Relaxed structures from a DFT study of CH3CHOH adsorbed on Rh(111) precovered with 9.9 F per nm²

They can include metastable forms and reference structures, such as a clean host or a free molecule. Learned potentials proposed many of the starting structures, and made any amorphous part.

A slab (C2F10H5ORh64), relaxed in rev-vdW-DF2 with the first 32 atoms held:
82
Lattice="10.7803 0 0 -5.3901 9.336 0 0 0 25" pbc="T T F"
Rh 0 1.556 6
Rh 2.695 1.556 6
Rh 5.39 1.556 6
Rh 8.085 1.556 6
Rh -1.347 3.89 6
Rh 1.347 3.89 6
Rh 4.043 3.89 6
Rh 6.738 3.89 6
Rh -2.695 6.224 6
Rh 0 6.224 6
Rh 2.695 6.224 6
Rh 5.39 6.224 6
Rh -4.043 8.558 6
Rh -1.348 8.558 6
Rh 1.348 8.558 6
Rh 4.043 8.558 6
Rh 1.347 0.778 8.2
Rh 4.043 0.778 8.2
Rh 6.738 0.778 8.2
Rh 9.433 0.778 8.2
Rh 0 3.112 8.2
Rh 2.695 3.112 8.2
Rh 5.39 3.112 8.2
Rh 8.085 3.112 8.2
Rh -1.347 5.446 8.2
Rh 1.347 5.446 8.2
Rh 4.043 5.446 8.2
Rh 6.738 5.446 8.2
Rh -2.695 7.78 8.2
Rh 0 7.78 8.2
Rh 2.695 7.78 8.2
Rh 5.39 7.78 8.2
Rh 5.394 0.008 10.349
Rh 1.349 2.339 10.35
Rh 1.347 6.99 10.343
Rh 5.386 9.335 10.342
Rh 2.704 0.016 10.42
Rh -1.335 2.333 10.397
Rh 4.058 2.331 10.367
Rh 6.763 2.331 10.395
Rh -2.684 4.679 10.397
Rh -0.016 4.674 10.405
Rh 2.688 4.661 10.397
Rh 5.399 4.665 10.445
Rh -4.043 7.017 10.394
Rh -1.36 7.009 10.352
Rh 4.036 6.995 10.385
Rh 2.699 9.317 10.4
Rh 0.015 1.535 12.497
Rh 8.083 1.506 12.525
Rh 2.751 1.576 12.533
Rh 1.314 3.917 12.52
Rh 4.066 3.881 12.548
Rh 6.74 3.907 12.542
Rh -0.009 6.237 12.499
Rh 2.685 6.206 12.536
Rh -2.708 6.263 12.544
Rh -4.028 8.572 12.529
Rh -1.351 8.575 12.512
Rh 1.334 8.551 12.483
Rh 5.415 1.554 12.554
Rh -1.346 3.933 12.607
Rh 5.371 6.203 12.551
Rh 4.002 8.53 12.563
F 1.02 0.678 14.146
F -0.003 7.81 14.115
F 3.115 2.968 14.174
F 7.932 3.541 14.187
F 0.134 3.853 14.235
F 5.12 7.442 14.178
F 8.638 0.556 14.28
F 2.472 6.275 14.468
F -2.614 6.459 14.46
F 5.56 1.585 14.607
H 1.998 8.701 15.463
H 5.666 0.763 15.595
C 1.26 8.539 16.266
O 5.722 0.033 16.417
H 1.288 6.489 16.486
C 1.392 7.377 17.139
H 2.427 7.318 17.514
H 0.653 7.365 17.946

A slab (C2F10H5ORh64), relaxed in rev-vdW-DF2 with the first 32 atoms held:
82
Lattice="10.7803 0 0 -5.3901 9.336 0 0 0 25" pbc="T T F"
Rh 0 1.556 6
Rh 2.695 1.556 6
Rh 5.39 1.556 6
Rh 8.085 1.556 6
Rh -1.347 3.89 6
Rh 1.347 3.89 6
Rh 4.043 3.89 6
Rh 6.738 3.89 6
Rh -2.695 6.224 6
Rh 0 6.224 6
Rh 2.695 6.224 6
Rh 5.39 6.224 6
Rh -4.043 8.558 6
Rh -1.348 8.558 6
Rh 1.348 8.558 6
Rh 4.043 8.558 6
Rh 1.347 0.778 8.2
Rh 4.043 0.778 8.2
Rh 6.738 0.778 8.2
Rh 9.433 0.778 8.2
Rh 0 3.112 8.2
Rh 2.695 3.112 8.2
Rh 5.39 3.112 8.2
Rh 8.085 3.112 8.2
Rh -1.347 5.446 8.2
Rh 1.347 5.446 8.2
Rh 4.043 5.446 8.2
Rh 6.738 5.446 8.2
Rh -2.695 7.78 8.2
Rh 0 7.78 8.2
Rh 2.695 7.78 8.2
Rh 5.39 7.78 8.2
Rh 1.364 2.32 10.345
Rh -0.011 4.677 10.349
Rh 5.415 0.007 10.396
Rh 10.751 0.009 10.392
Rh 4.063 2.334 10.397
Rh 6.737 2.338 10.395
Rh 9.411 2.361 10.39
Rh 2.675 4.676 10.393
Rh 5.388 4.653 10.368
Rh 8.074 4.679 10.386
Rh -1.352 7.004 10.353
Rh 1.344 6.989 10.42
Rh 4.039 6.995 10.395
Rh 6.725 6.995 10.355
Rh -2.686 9.322 10.397
Rh 2.692 9.323 10.438
Rh 2.722 1.526 12.518
Rh 0.014 1.577 12.505
Rh 1.336 3.83 12.503
Rh -1.384 3.912 12.523
Rh 4.009 3.883 12.516
Rh -0.018 6.17 12.538
Rh 5.412 6.187 12.541
Rh -2.721 6.263 12.509
Rh -4.04 8.573 12.512
Rh -1.37 8.565 12.521
Rh 5.402 1.601 12.551
Rh 8.098 1.604 12.559
Rh 2.665 6.141 12.583
Rh 1.317 8.597 12.557
Rh 4.102 8.615 12.588
Rh 6.724 3.926 12.66
F 0.461 2.75 14.145
F 2.722 7.731 14.067
F -0.11 8.092 14.125
F 3.223 4.805 14.223
F -0.751 5.093 14.181
F 5.521 8.579 14.209
F 2.697 1.297 14.414
F 8.303 1.423 14.463
F 5.422 1.594 14.467
F -2.826 6.845 14.451
O 5.761 5.775 14.629
C 6.16 4.429 14.693
H 5.274 3.794 14.818
H 6.608 6.349 14.784
H -2.621 4.755 15.502
H 7.545 3.061 15.565
C 7.273 4.122 15.64
H 6.881 4.292 16.663

A slab (C2F10H5ORh64), relaxed in rev-vdW-DF2 with the first 32 atoms held:
82
Lattice="10.7803 0 0 -5.3901 9.336 0 0 0 25" pbc="T T F"
Rh 0 1.556 6
Rh 2.695 1.556 6
Rh 5.39 1.556 6
Rh 8.085 1.556 6
Rh -1.347 3.89 6
Rh 1.347 3.89 6
Rh 4.043 3.89 6
Rh 6.738 3.89 6
Rh -2.695 6.224 6
Rh 0 6.224 6
Rh 2.695 6.224 6
Rh 5.39 6.224 6
Rh -4.043 8.558 6
Rh -1.348 8.558 6
Rh 1.348 8.558 6
Rh 4.043 8.558 6
Rh 1.347 0.778 8.2
Rh 4.043 0.778 8.2
Rh 6.738 0.778 8.2
Rh 9.433 0.778 8.2
Rh 0 3.112 8.2
Rh 2.695 3.112 8.2
Rh 5.39 3.112 8.2
Rh 8.085 3.112 8.2
Rh -1.347 5.446 8.2
Rh 1.347 5.446 8.2
Rh 4.043 5.446 8.2
Rh 6.738 5.446 8.2
Rh -2.695 7.78 8.2
Rh 0 7.78 8.2
Rh 2.695 7.78 8.2
Rh 5.39 7.78 8.2
Rh 0.001 4.676 10.345
Rh -1.347 7.006 10.333
Rh 5.377 0.005 10.372
Rh 8.046 0.003 10.382
Rh 10.767 0 10.422
Rh 4.042 2.336 10.35
Rh 6.734 2.345 10.384
Rh 9.429 2.337 10.42
Rh 1.344 2.362 10.4
Rh -2.684 4.677 10.407
Rh 2.693 4.666 10.436
Rh 5.398 4.664 10.387
Rh -4.045 7.007 10.4
Rh 1.33 6.998 10.388
Rh 4.02 6.976 10.38
Rh -2.687 9.328 10.377
Rh 2.694 1.56 12.515
Rh -1.373 3.873 12.523
Rh 6.758 3.888 12.532
Rh -2.722 6.225 12.515
Rh -0.009 6.23 12.491
Rh 5.391 6.216 12.528
Rh -1.322 8.605 12.521
Rh 1.299 8.622 12.524
Rh 3.998 8.551 12.499
Rh -0.037 1.49 12.562
Rh 5.313 1.605 12.621
Rh 8.043 1.552 12.551
Rh 1.391 3.892 12.57
Rh 4.068 3.879 12.564
Rh 2.721 6.213 12.58
Rh -4.094 8.562 12.552
F 0.014 3.038 14.085
F -1.233 5.48 14.079
F -2.775 7.761 14.094
F 2.997 7.773 14.134
F 0.545 0.301 14.236
F 1.882 5.135 14.216
F 0.09 8.312 14.208
F 5.328 6.245 14.447
F 8.016 1.441 14.47
F 6.874 4.034 14.508
H 2.609 1.528 14.564
C 4.755 2.087 14.624
O 4.483 3.478 14.637
H 5.393 3.942 14.772
C 3.565 1.343 15.143
H 5.728 1.858 15.094
H 3.735 0.264 15.22
H 3.29 1.746 16.137

A slab (C2F10H5ORh64), relaxed in rev-vdW-DF2 with the first 32 atoms held:
82
Lattice="10.7803 0 0 -5.3901 9.336 0 0 0 25" pbc="T T F"
Rh 0 1.556 6
Rh 2.695 1.556 6
Rh 5.39 1.556 6
Rh 8.085 1.556 6
Rh -1.347 3.89 6
Rh 1.347 3.89 6
Rh 4.043 3.89 6
Rh 6.738 3.89 6
Rh -2.695 6.224 6
Rh 0 6.224 6
Rh 2.695 6.224 6
Rh 5.39 6.224 6
Rh -4.043 8.558 6
Rh -1.348 8.558 6
Rh 1.348 8.558 6
Rh 4.043 8.558 6
Rh 1.347 0.778 8.2
Rh 4.043 0.778 8.2
Rh 6.738 0.778 8.2
Rh 9.433 0.778 8.2
Rh 0 3.112 8.2
Rh 2.695 3.112 8.2
Rh 5.39 3.112 8.2
Rh 8.085 3.112 8.2
Rh -1.347 5.446 8.2
Rh 1.347 5.446 8.2
Rh 4.043 5.446 8.2
Rh 6.738 5.446 8.2
Rh -2.695 7.78 8.2
Rh 0 7.78 8.2
Rh 2.695 7.78 8.2
Rh 5.39 7.78 8.2
Rh 5.401 0.013 10.349
Rh 10.772 0.001 10.337
Rh 1.346 2.341 10.346
Rh 1.347 7 10.346
Rh 2.708 0.013 10.408
Rh -1.343 2.327 10.401
Rh 4.056 2.336 10.364
Rh 6.754 2.338 10.426
Rh 0.004 4.682 10.387
Rh 2.683 4.661 10.396
Rh 5.391 4.667 10.439
Rh 8.083 4.664 10.428
Rh -4.044 7.009 10.394
Rh -1.362 7 10.355
Rh 4.029 6.984 10.361
Rh 2.693 9.322 10.418
Rh 0 1.522 12.505
Rh 2.737 1.563 12.511
Rh -1.341 3.898 12.55
Rh 4.05 3.893 12.536
Rh -2.709 6.244 12.548
Rh -0.016 6.234 12.505
Rh 2.675 6.223 12.535
Rh 4.027 8.524 12.519
Rh -4.025 8.575 12.517
Rh -1.353 8.57 12.509
Rh 1.348 8.565 12.502
Rh 5.407 1.542 12.56
Rh 8.114 1.533 12.565
Rh 1.303 3.927 12.554
Rh 6.742 3.895 12.572
Rh 5.36 6.223 12.552
F 2.894 3.076 14.114
F -0.014 7.827 14.095
F 0.995 0.651 14.153
F -0.104 3.829 14.215
F 4.966 7.54 14.174
F 8.45 1.391 14.494
F 6.581 3.92 14.48
F 2.447 6.287 14.461
F -2.635 6.476 14.453
F 5.146 1.327 14.568
H 1.907 8.677 15.072
H 5.945 0.993 15.609
C 2.062 9.196 16.029
H 4.103 8.899 16.294
O 6.621 0.728 16.399
C 3.173 8.773 16.875
H 3.088 7.684 17.033
H 3.216 9.323 17.821

A slab (C2F10H5ORh64), relaxed in rev-vdW-DF2 with the first 32 atoms held:
82
Lattice="10.7803 0 0 -5.3901 9.336 0 0 0 25" pbc="T T F"
Rh 0 1.556 6
Rh 2.695 1.556 6
Rh 5.39 1.556 6
Rh 8.085 1.556 6
Rh -1.347 3.89 6
Rh 1.347 3.89 6
Rh 4.043 3.89 6
Rh 6.738 3.89 6
Rh -2.695 6.224 6
Rh 0 6.224 6
Rh 2.695 6.224 6
Rh 5.39 6.224 6
Rh -4.043 8.558 6
Rh -1.348 8.558 6
Rh 1.348 8.558 6
Rh 4.043 8.558 6
Rh 1.347 0.778 8.2
Rh 4.043 0.778 8.2
Rh 6.738 0.778 8.2
Rh 9.433 0.778 8.2
Rh 0 3.112 8.2
Rh 2.695 3.112 8.2
Rh 5.39 3.112 8.2
Rh 8.085 3.112 8.2
Rh -1.347 5.446 8.2
Rh 1.347 5.446 8.2
Rh 4.043 5.446 8.2
Rh 6.738 5.446 8.2
Rh -2.695 7.78 8.2
Rh 0 7.78 8.2
Rh 2.695 7.78 8.2
Rh 5.39 7.78 8.2
Rh 8.082 0.011 10.333
Rh -0.012 4.676 10.332
Rh -0.001 0.003 10.422
Rh 5.395 0.012 10.391
Rh 1.335 2.34 10.397
Rh 4.071 2.314 10.395
Rh 6.739 2.324 10.396
Rh 9.406 2.345 10.405
Rh 2.679 4.678 10.409
Rh 5.395 4.661 10.382
Rh 8.067 4.665 10.351
Rh -4.035 6.996 10.415
Rh -1.341 7.005 10.378
Rh 1.332 7.031 10.382
Rh 4.043 7.01 10.413
Rh -2.684 9.32 10.394
Rh 2.688 1.534 12.527
Rh 0.046 1.565 12.542
Rh 8.078 1.588 12.52
Rh -1.38 3.908 12.505
Rh 1.355 3.859 12.526
Rh 4.023 3.911 12.511
Rh 6.742 3.878 12.524
Rh -2.706 6.217 12.538
Rh -0.005 6.249 12.5
Rh 2.723 6.214 12.516
Rh 4.081 8.545 12.535
Rh -1.337 8.559 12.537
Rh 1.324 8.568 12.508
Rh 5.407 6.207 12.557
Rh -4.015 8.534 12.555
Rh 5.256 1.651 12.822
F 6.701 0.751 14.114
F 9.467 0.818 14.082
F -1.583 5.314 14.108
F 1.327 5.477 14.081
F 2.82 7.706 14.09
F 0.554 2.831 14.208
F -0.987 8.199 14.414
F 6.935 3.795 14.458
F 5.301 5.989 14.516
F -4.045 8.637 14.471
H 2.478 1.628 14.586
O 4.158 3.748 14.6
C 4.548 2.396 14.736
H 4.875 4.45 14.797
C 3.399 1.585 15.235
H 5.499 2.305 15.275
H 3.668 0.536 15.39
H 3.019 2.034 16.173
